Simulation summary

crystal, symmetry, system, theory, remark, highest phonon wavenumber at q = 0 (without LO–TO splitting) [cm^-1]
YNi4Ga, Cmmm, on the lattice of YNi4Si, HISS, without LO-TO splitting, 343
cubic CH₄, #217, -, vdW-DF-C09, without LO-TO splitting, 3032
trigonal AlIn₅P₄Sb₂, #156, -1.5% uniaxial deformation along [1-100], r2SCAN, without LO-TO splitting, 428
rhombohedral As₂GeTe₄, #166, -, optB88-vdW, without LO-TO splitting, 186